Calculated properties

We ran r2SCAN meta-GGA on SnSiO4 in I-4 (+4.5% biaxial strain in the (001) plane) and found that its computed band gap is 3.9 eV.